Formula	Space group	System	Method	Remark	Principal ¹¹B hyperfine coupling constant of smallest magnitude [MHz]	¹¹B principal hyperfine component A<sub>2</sub> (intermediate in magnitude) [MHz]	¹¹B hyperfine tensor eigenvalue of largest magnitude [MHz]	Core spin-polarisation contribution to the ¹¹B Fermi contact term [MHz]
h-BN	P63/mmc	B on N's site next to N on B's site, at the measured lattice, charge +1, spin 1/2, about Cs symmetry, nucleus: B with 3 N at 1.39 to 1.55 Å, 2.45 Å from the atom with the most spin	HSE06	in a test radical the isotropic part was over 25% off the all-electron value	-6.74	-9.35	-12.2	-0.24